Calculated properties

When the reaction IrF6(gas) + 3/2 N2H4(gas) ⟶ Ir(solid) + 3/2 N2(gas) + 6 HF(gas) is calculated with optB88-vdW//rev-vdW-DF2 (remark: this method missed its lab check, putting depositions too far uphill), the ΔEel for the reaction is -6.10 eV, the free energy of reaction, ΔGr, at 200 °C and a partial pressure of 1 bar for each gas is -9.81 eV, the free energy of reaction, ΔGr, at 300 °C and a partial pressure of 1 bar for each gas is -10.50 eV and the free energy of reaction, ΔGr, at 400 °C and a partial pressure of 1 bar for each gas is -11.21 eV.

When the reaction Mo(N(CH3)2)4(g) + 8/3 NH3(g) → Mo(s) + 10/3 N2(g) + 8 CH4(g) is calculated with optB88-vdW//rev-vdW-DF2 (remark: this method missed its lab check, putting depositions too far uphill), the ΔEel for the reaction is -3.68 eV, the free energy of reaction, ΔGr, at 200 °C and a partial pressure of 1 bar for each gas is -9.40 eV, the free energy of reaction, ΔGr, at 300 °C and a partial pressure of 1 bar for each gas is -10.44 eV and the free energy of reaction, ΔGr, at 400 °C and a partial pressure of 1 bar for each gas is -11.47 eV.

When the reaction Ru(CH2CHCHCH2)(PhEt)(g) + 4 NH3(g) → Ru(s) + PhEt(g) + 4 HCN(g) + 7 H2(g) (PhEt: ethylbenzene) is calculated with rev-vdW-DF2 (remark: this method missed its lab check, putting depositions too far uphill), the ΔEel for the reaction is 7.26 eV, the free energy of reaction, ΔGr, at 200 °C and a partial pressure of 1 bar for each gas is 1.11 eV, the free energy of reaction, ΔGr, at 300 °C and a partial pressure of 1 bar for each gas is 0.15 eV and the free energy of reaction, ΔGr, at 400 °C and a partial pressure of 1 bar for each gas is -0.82 eV.

We ran rev-vdW-DF2 on the reaction Rh(CH2CHCH2)(CO)2(g) + 17/4 O2(g) → Rh(s) + 3 CO2(g) + 2 CO(g) + 5/2 H2O(g) (remark: this method missed its lab check, putting depositions too far uphill) and found that its ΔEel for the reaction is -16.84 eV, its free energy of reaction, ΔGr, at 200 °C and a partial pressure of 1 bar for each gas is -18.09 eV, its free energy of reaction, ΔGr, at 300 °C and a partial pressure of 1 bar for each gas is -18.36 eV and its free energy of reaction, ΔGr, at 400 °C and a partial pressure of 1 bar for each gas is -18.63 eV.

When the reaction Ru(CH2CHCHCH2)(PhEt)(g) → Ru(s) + 8 C(s) + 4 CH4(g) (PhEt: ethylbenzene) is calculated with rev-vdW-DF2 (remark: this method missed its lab check, putting depositions too far uphill), the ΔEel for the reaction is -5.20 eV, the free energy of reaction, ΔGr, at 200 °C and a partial pressure of 1 bar for each gas is -7.10 eV, the free energy of reaction, ΔGr, at 300 °C and a partial pressure of 1 bar for each gas is -7.46 eV and the free energy of reaction, ΔGr, at 400 °C and a partial pressure of 1 bar for each gas is -7.79 eV.